DFT results

Task: estimate the r2SCAN meta-GGA result for orthorhombic In₃Sc₂YN₆ (#44).
Answer: energy difference ΔE with respect to the P4mm arrangement having 40% dissimilar-atom pairs -0.048 meV per atom